Simulation summary

Task: estimate the transition-state theory on rev-vdW-DF2//r2SCAN+rVV10 result for the reaction Ru(EtCp)(NC4H4) → C11H12NRu* + H* (by C-H scission, on the surface's metal atoms; Ru(EtCp)(NC4H4) = (ethylcyclopentadienyl)(pyrrolyl)ruthenium) at a full inhibitor layer of aniline (bound by aniline → C6H6N* + ½ H2; 4.5 per nm²), less one molecule per cell, on clean (100)-oriented TiN surface (1.78 nm² cell, gas at 10 Pa) (remark: not checked against measurements; with estimated vibrations).
Answer: Arrhenius activation energy referenced to the adsorbed state at 250 °C 0.99 eV, common logarithm of the forward reaction rate coefficient (per second, from the adsorbed state) at 250 °C 3.6 and log10 of the reactive uptake coefficient at 250 °C -10.3

Q: What does transition-state theory on r2SCAN+rVV10 give for the reaction Ru(C6H6)(chd) → C12H13Ru* + H* (by C-H scission; Ru(C6H6)(chd) = (benzene)(1,3-cyclohexadiene)ruthenium) at a full inhibitor layer of aniline (bound by aniline → C6H6N* + ½ H2; 5.4 per nm²), less one molecule per cell, on pristine Cu(111) (1.48 nm² cell, gas at 10 Pa) (remark: not checked against measurements; a higher saddle may lie on the way; an unconfirmed saddle; with estimated vibrations)?
A: The Arrhenius activation energy referenced to the adsorbed state at 250 °C is 3.65 eV, the log10 of the prefactor of the reaction from the adsorbed state in s⁻¹ at 250 °C is 13.5, the common logarithm of the forward reaction rate coefficient (per second, from the adsorbed state) at 250 °C is -21.7 and the log10 of the reactive uptake coefficient at 250 °C is -34.1.